Calculated properties

| Crystal | System | Theory | Remark | Result |
|---|---|---|---|---|
| reaction intermediate of Si–N bond hydrolysis by water in Si(CH3)2(NH2)-NHSiH3, a molecular cluster representing SiCN, in aqueous solution | 3 further explicit waters, in pure water, associative path; at this point: adduct | B3LYP-D4/C-PCM | - | silicon–nitrogen separation along the bond to the leaving group 1.763 Å; d(Si–O) of the new bond 1.763 Å; angle between the newly bound group and the leaving group at the reaction center 94 degrees |
| (101) surface of α-cristobalite SiO2 with 4.9 Q³ silanols/nm² | gain peak (mostly the O-H stretch of OH bonded to Mg and Si) in the infrared difference spectrum (after less before, reacting groups only, field normal to the surface, 20 cm-1 line width) of the step O-SiMe3* + MgCp2 → O-Mg(C5H5)* + Si(C5H5)Me3 (earlier: SiMe3(NMe2) binds at O-H and loses NMe2 as HNMe2), 1.6 nm² surface cell | r2SCAN+rVV10 | not checked against measurements; the product may have lower forms | IR intensity gained per cell (single-line equivalent at equal height) 32 km/mol |